When K$_2$BeTe$_2$ (Ibam, #72) is calculated with r2SCAN+rVV10, the average atomic basin volume of potassium from Bader analysis is 23.1 Å3, the average atomic basin volume of beryllium from Bader analysis is 3.3 Å3 and the average atomic basin volume of tellurium from Bader analysis is 56.0 Å3.

We ran r2SCAN on Sr$_3$Pt$_2$O$_6$ (C2/c, #15) and found that its average atomic basin volume of strontium from Bader analysis is 16.3 Å3, its average atomic basin volume of platinum from Bader analysis is 16.0 Å3 and its average atomic basin volume of oxygen from Bader analysis is 13.0 Å3.